formula & space group & system & method & energy of substitution [eV] \\
\hline
As2Te3 & P-1 & P substituting for As (3-fold site), 1 in 20 & PET-OMat-S+D3(BJ) (machine-learned potential) & 0.37 \\
Al$_{6}$N$_{5}$P & P31m & C$_{\mathrm{P}}$, 1 out of 6 & hybrid DFT (HSE06) & 2.30 \\